{"compound": "RuIr2NiAl4", "space_group": "P4mm", "system": "neutral Ru-on-Ir antisite (14-fold site), 32-atom cell", "method": "DFT-PBEsol", "density of states within about 0.4 eV of the Fermi level [states/eV per atom]": 0.270}
{"compound": "hexagonal Ta4VN5", "space_group": "P-6m2, no. 187", "system": "neutral tantalum vacancy (Vac_Ta) (site 2 of 2), 40-atom simulation cell, with respect to the elemental phases", "method": "hybrid DFT (HSE06)", "remark": "doubtful: it includes the strain energy of another functional's geometry", "defect formation energy [eV]": 4.19}
{"compound": "trigonal V2AlF9", "space_group": "P-3m1, no. 164", "system": "vanadium-site manganese (Mn_V), sublattice concentration 1/6", "method": "BEEF-vdW", "computed widest gap near the Fermi level [eV]": 1.314, "computed gap between filled and empty levels [eV]": 0.076}
{"compound": "Be2Y2SiO7", "space_group": "P-421m", "system": "(100) surface, 10.9 Å film", "method": "HISS", "ionization potential [eV]": 7.44}
{"compound": "orthorhombic Ga6AlSb7", "space_group": "Imm2, no. 44", "system": "gallium-site indium (In_Ga) (site 2 of 3), sublattice concentration 1/12", "method": "hybrid DFT (HSE06)", "computed widest gap near the Fermi level [eV]": 0.838, "computed gap between filled and empty levels [eV]": 0.838}
{"compound": "MoCo3Ge4", "space_group": "R3", "method": "DFT-PBEsol", "net moment [μB per atom]": 0.05}
{"compound": "monoclinic CaYSc2Se4", "space_group": "P2/m, no. 10", "system": "neutral yttrium-on-calcium antisite (Y_Ca), 32-atom supercell", "method": "DFT (r2SCAN)", "mean outward shift of the defect site's first shell of neighbours [Å]": -0.008, "largest shift of a host atom [Å]": 0.054}
{"compound": "InGaAl3Sb5", "space_group": "Cm", "system": "(010) surface, 8.8 Å film", "method": "DFT (r2SCAN)", "computed band gap [eV]": 1.03}
{"compound": "L12 titanium trialuminide", "space_group": "Pm-3m, no. 221", "system": "titanium-site tin (Sn_Ti), sublattice concentration 1/8", "method": "hybrid DFT (HSE06)", "density of states within about 0.4 eV of the Fermi level [states/eV per atom]": 0.438}
{"compound": "body-centered cubic strontium", "system": "(111) facet, film 5.4 angstroms in thickness", "method": "DFT-PBEsol", "work function [eV]": 2.34, "measured": "Sr (phase not stated): work function 2.59 eV (polycrystal, less well substantiated, thermionic)"}
{"compound": "rhombohedral Ta5WTiC7", "space_group": "R3m, no. 160", "method": "SCAN+rVV10", "remark": "doubtful: it includes the strain energy of another functional's geometry", "energy of formation [eV per atom]": -0.56}
{"compound": "rhombohedral RhPt2Zn", "space_group": "R-3m, no. 166", "system": "(10-10) facet, film 7.9 angstroms in thickness", "method": "HISS", "density of states within about 0.2 eV of the Fermi level [states/eV per atom]": 0.334, "largest spin moment on one atom [μB]": 1.633}